Q: What does r2SCAN give for cubic Ta6RhSb (tantalum rhodium antimonide) (Pm-3, No. 200) (1 + 1 superlattice)?
A: The mean density of states in a window of roughly ±0.4 eV centred on EF is 0.997 states/eV per atom.